## Hf2ZrC2 (R-3m)
r2SCAN meta-GGA results
(ρλ)_c: 23.33 10⁻¹⁶ Ω m²

## Bi2N (R-3m)
r2SCAN+D3(BJ) results
volume: 21.4 Å³ per atom

## TiMnRhGe (F-43m), +1.6% biaxial strain in the (001) plane, other dimensions held
DFT (PBEsol) results
strain-induced change in total energy: 9.764 meV atom⁻¹
average in-plane normal stress (+ tensile, − compressive): 7.804 GPa

## hawleyite (CdS), +4.5% shear, axes [110] and [001]
HSE06 hybrid DFT results
calculated smallest direct gap: 2.026 eV
measured: unstrained CdS (zincblende, F-43m): band gap 2.4 eV (300 K, direct)